## WPt3 in Pm-3n
PET-OMat-S (machine-learned potential) results
E_form: -0.1 eV per atom

## Ge2H6O2S in Cmcm
r²SCAN+D3(BJ) results
E_form: -0.2 eV per atom

## Mn2CoMg in F-43m
RPA@PBEsol results
remark: doubtful: it includes the strain energy of another functional's geometry
E_form: 0.1 eV per atom

## Ni2C in P42/mnm
MACE-MPA-0 (machine-learned potential) results
E_form: 0.2 eV per atom

## Sc4Sb2PS in P4/mmm
hybrid DFT (HSE06) results
E_form: -1.4 eV per atom

## Ir2Rh4Al3Ga3 in Pmmm
r²SCAN+SOC results
remark: doubtful: it includes the strain energy of another functional's geometry
E_form: -0.9 eV per atom

## FeCo2Ni2Pt in Cm
DFT-PBEsol results
E_form: -0.1 eV per atom

## Ba2AgB2S6 in C2/m
DFT-PBEsol results
E_form: -1.0 eV per atom

## MoTlO4 in Cmmm
hybrid DFT (HSE06) results
remark: doubtful: it includes the strain energy of another functional's geometry
E_form: -1.3 eV per atom

## Pt2RuNiSi4 in Pm
BLYP results
E_form: -0.4 eV per atom

## TiCu3 in Pmmn
WC results
remark: doubtful: it includes the strain energy of another functional's geometry
E_form: -0.1 eV per atom

## MgIrLi2 in P4/mmm
PET-MAD-S 1.6 (machine-learned potential) results
E_form: -0.1 eV per atom

## Mg3N2 (magnesium nitride) in R-3c
DFT-PBEsol results
E_form: -0.8 eV per atom
measured: Mg3N2 (α, Ia-3): formation enthalpy = -461.1 kJ/mol (298 K)

## Cs2RhF5 in P4/mmm
DFT (r2SCAN) results
E_form: -2.5 eV per atom

## HfSnPt2Te8 in P2/m
rSCAN results
remark: doubtful: it includes the strain energy of another functional's geometry
E_form: -0.4 eV per atom

## ordered SnS0.5Te0.5 in P4/mmm
DFT (LDA) results
E_form: -0.3 eV per atom

## TaNbInGe in P-3m1
hybrid DFT (HSE06) results
remark: doubtful: it relaxed to a cell whose proportions differ from the given one's by over 8%
E_form: 0.1 eV per atom

## Ni2AgCuIn8 in P422
rVV10 results
remark: doubtful: it includes the strain energy of another functional's geometry
E_form: 0.0 eV per atom

## Ca2Pd2Sn3Pb in Cm
DFT (r2SCAN) results
E_form: -0.7 eV per atom

## BaVMnP2 in F222
DFT-PBEsol results
remark: not the ground state
E_form: -0.8 eV per atom

## Li4MnTe4 in I-42m
DFT (LDA) results
remark: doubtful: it includes the strain energy of another functional's geometry
E_form: -0.5 eV per atom

## Mo2CoAg in Pmm2
SevenNet-l3i5 (machine-learned potential) results
E_form: 0.4 eV per atom

## ordered Sn0.125Ge0.125Si0.75 in C2, C2-ordered
DFT (LDA) results
remark: doubtful: it includes the strain energy of another functional's geometry
E_form: 0.1 eV per atom

## In2Ga2BAs5 in R3m
TM results
remark: doubtful: it includes the strain energy of another functional's geometry
E_form: 0.0 eV per atom